orthorhombic gallium(III) selenide; r2SCAN+SOC (remark: The undoped crystal's own electrons and holes change the coefficient by 10 μV/K or more up to 10¹⁸ per cm³ at 900 K, and the second set's often at heavier doping and lower temperature too. Those values hang on the gap, and on giving electrons and holes the same relaxation time. r2SCAN usually makes a gap too narrow. HSE06 gives these bands a gap of 1.61 eV); Seebeck coefficient S (undoped, DOS scattering, 600 K): -914 μV/K; Seebeck coefficient S (undoped, DOS scattering, 900 K): -605 μV/K
ZrSi2O6 in #15, hole carriers; HSE06+SOC; largest ratio of power factor to scattering time at 300 K: 14 ×10¹⁰ W/(m K² s); largest ratio of power factor to scattering time at 600 K: 23 ×10¹⁰ W/(m K² s); largest ratio of power factor to scattering time at 900 K: 25 ×10¹⁰ W/(m K² s)